Simulation summary

- Tl4BrCl3 in Pm-3m: DFT-PBEsol calculated band gap 1.87 eV
- Pb<sub>5</sub>Se<sub>3</sub>Te<sub>2</sub> in C2/m, no. 12, (100) slab, 19.4 Å film: PW91 electron affinity 4.17 eV
- Cd2SnS2Se in I4mm, Ga substituting for Sn, 1 in 5: DFT (r2SCAN) (remark: doubtful: this method may have relaxed the cell to another structure than the given one) density of states within about 0.4 eV of the Fermi level 0.085 states/eV per atom
- GeSi<sub>3</sub>O<sub>8</sub> in Cmmm, no. 65, antimony substituting for silicon (site 1 of 2), 1 in 6: DFT (LDA) (remark: doubtful) net spin moment of the cell 0.239 μB, largest spin moment on one atom 0.074 μB